Simulation summary

Q: What does r2SCAN+rVV10 give for Ba$_2$GaGeP in #11?
A: The ΔE(VB1–VB2) is 0.52 eV.

Q: What does r2SCAN give for garnet-type Sr$_3$Y$_2$Ge$_3$O$_{12}$?
A: The ΔE(VB1–VB2) is 0.00 eV.

Task: estimate the r2SCAN result for Ba3Lu2UO9 in P-3m1.
Answer: ΔE(VB1–VB2) 0.00 eV

Q: What does r2SCAN give for Cd$_4$Al$_6$MoO$_{16}$ (cadmium aluminum molybdenum oxide) in #217?
A: The ΔE(VB1–VB2) is 0.00 eV.

Task: estimate the r2SCAN+rVV10 result for Y$_2$SiBr$_2$ in #166.
Answer: ΔE(VB1–VB2) 0.00 eV

Q: What does r2SCAN+rVV10 give for Cs3Al2P3 in P21/m?
A: The ΔE(VB1–VB2) is 0.00 eV.

Task: estimate the r2SCAN result for Bi$_6$MgO$_4$(AsO$_4$)$_4$ in #2.
Answer: ΔE(VB1–VB2) 0.02 eV

Q: What does r2SCAN give for Li$_5$TaO$_5$ (lithium tantalum oxide) in #15?
A: The ΔE(VB1–VB2) is 0.00 eV.

Task: estimate the r2SCAN result for La$_2$O(CN$_2$)$_2$ in #15.
Answer: ΔE(VB1–VB2) 0.00 eV

Q: What does r2SCAN+rVV10 give for RbBrCl3 in P1?
A: The ΔE(VB1–VB2) is 0.06 eV.

Task: estimate the r2SCAN result for Na$_2$AuP (sodium gold phosphide) in #63.
Answer: ΔE(VB1–VB2) 0.13 eV

Task: estimate the r2SCAN result for LaBi2O4Br in P4/mmm.
Answer: ΔE(VB1–VB2) 0.52 eV

Task: estimate the r2SCAN result for Na3Dy2HoS6 in C2/m.
Answer: ΔE(VB1–VB2) 0.00 eV

Task: estimate the r2SCAN result for Li$_2$AcPO in #63.
Answer: ΔE(VB1–VB2) 0.24 eV

Q: What does r2SCAN+rVV10 give for BaGa$_2$GeSe$_6$ in #1?
A: The ΔE(VB1–VB2) is 0.12 eV.

Q: What does r2SCAN give for CaAlNbO$_5$ (calcium aluminum niobium oxide) in #15?
A: The ΔE(VB1–VB2) is 0.11 eV.

Task: estimate the r2SCAN result for La2WO6 in P2/c.
Answer: ΔE(VB1–VB2) 0.00 eV

Task: estimate the r2SCAN result for CaAl4O7 in C2/c.
Answer: ΔE(VB1–VB2) 0.47 eV

Q: What does r2SCAN+rVV10 give for C$_{12}$H$_{11}$N$_3$O$_4$ in #4?
A: The ΔE(VB1–VB2) is 0.00 eV.

Task: estimate the r2SCAN result for BaAl2P2 in P21/m.
Answer: ΔE(VB1–VB2) 0.04 eV

Q: What does r2SCAN give for KPdPaS3 in Cmcm?
A: The ΔE(VB1–VB2) is 0.00 eV.

Task: estimate the r2SCAN result for CuZn$_2$AlS$_4$ (copper zinc aluminum sulfide) in #121.
Answer: ΔE(VB1–VB2) 0.05 eV

Q: What does r2SCAN give for Cs2Mg2W3O12 in P213?
A: The ΔE(VB1–VB2) is 0.00 eV.

Task: estimate the r2SCAN result for Li$_2$Sr$_4$Si$_4$ON$_8$ in #128.
Answer: ΔE(VB1–VB2) 0.00 eV